Computed values

LDA run on WAs2O7 [P21/c] finished: mh* (harmonic average over directions) = 2.013 m0
LDA run on CsPtGe3 [I4mm] finished: ΔHf = -0.23 eV/atom
PBE run on Ba3Fe4As4 [Pmmm] finished: largest atomic spin magnetic moment = 2.660 μ_B
PBEsol run on TiTa5C6 [P-3m1] finished: DOS within ~0.4 eV of EF = 0.308 states/eV per atom
PBE run on Mo3Fe2CoC [Fd-3m] finished: largest atomic spin magnetic moment = 1.320 μ_B
PBE run on MnAu [Pm-3m], on the lattice of MnZn finished: DOS within ~0.2 eV of EF = 0.737 states/eV per atom, average vF = 5.284 10⁵ m/s, degree of spin polarisation around EF = -56.80 %, GH = 48.00 GPa, Young's modulus (Voigt–Reuss–Hill average) = 136.4 GPa, elastic stiffness coefficient c11 = 291.7 GPa
LDA run on Cd7SeSTe5 [Cm] finished: calculated lowest direct bandgap = 0.400 eV
rev-vdW-DF2 run on AuTlAsCl [P3m1], at 2 GPa finished: volume = 28.7 Å³ per atom